Calculated properties

* monolayer WS<sub>2</sub> with an adsorbed Ru_4 cluster, putative global minimum, unreacted with the surface: rev-vdW-DF2 (remark: the same calculation in r2SCAN+rVV10 missed its lab check; rests on an intact structure that is metastable against reacting with the surface) energy to split into adsorbed clusters of 2 and 2 atoms 3.24 eV
* titanium cluster (n = 4) on a bare AlN(10-10) substrate, putative global minimum, unreacted with the surface: r²SCAN+rVV10 (remark: this method missed its lab check; a much lower form may have been missed; the flat form isn't level) energy to split into adsorbed clusters of 2 and 2 atoms 2.07 eV